harmonic transition-state theory on rev-vdW-DF2 gives H transfer from H2O* to hfac* to form Hhfac* and OH* on the Ir(100) surface (Hhfac: hexafluoroacetylacetone (enol), hfac: hexafluoroacetylacetonate) (remark: this method missed its lab check on barriers; a lower minimum lies just before the saddle) a log10 of the forward reaction rate per site in s⁻¹ at unit coverages and 200 °C of 9.4, a log10 of the forward reaction rate per site in s⁻¹ at unit coverages and 300 °C of 9.6 and a log10 of the forward reaction rate per site in s⁻¹ at unit coverages and 400 °C of 9.8.
harmonic transition-state theory on r²SCAN+rVV10//rev-vdW-DF2 predicts that the reaction cyclo[C(CH3)(CHC(CH3)(O))OSi]* → SiC(CH3)(CHC(CH3)(O))(O)* on Rh(100) (remark: the same calculation in rev-vdW-DF2 missed its lab check on barriers; further bonds break past the saddle) has a log10 of the forward rate coefficient in s⁻¹ at 200 °C of -10.9, a log10 of the forward rate coefficient in s⁻¹ at 300 °C of -6.8, a log10 of the forward rate coefficient in s⁻¹ at 400 °C of -4.0 and a common logarithm of the rate constant of the back reaction in s⁻¹ at 300 °C of 8.7.
harmonic transition-state theory on rev-vdW-DF2 predicts that the loss of one H atom from adsorbed CH3CH(CH3)OH to the Ru(0001) surface, leaving CH3CH(CH2)OH* and H*, at a C2H5 precoverage of 4.9 per nm² (slab area 1.02 × 10⁻¹⁴ cm² per cell) (remark: this method missed its lab check on clean surfaces' barriers; the layer has a lower arrangement that the search missed; the search may have missed a lower arrangement of the layer; may be too fast, as any rise to the separated fragments isn't counted) has a log10 of the forward rate coefficient in s⁻¹ at 200 °C of 4.2, a log10 of the forward rate coefficient in s⁻¹ at 300 °C of 5.6 and a log10 of the forward rate coefficient in s⁻¹ at 400 °C of 6.6.